| crystal | space group | functional | remark | ε_s |
|---|---|---|---|---|
| triclinic Ge3Se5O | P1, no. 1 | PBEsol | doubtful | 15.7 |